At the DD-RSH-CAM level, a bismuth dopant on an arsenic site (Bi_{As}) in ordered AlSb0.5As0.5 [P-4m2] (an ordered alloy) shows a nearest-neighbour Bi–Al distance, charge state 0 of 2.69 Å and a Bi dopant offset from the lattice site at q = 0 of 0.00 Å.